DFT results

WC predicts that Ta7Co6 (space group R-3m) has a density of states within about 0.4 eV of the Fermi energy of 1.053 states/eV per atom. rVV10 predicts that C7H4BrNS (space group P21) has an atomic volume of 12.3 Å³/atom.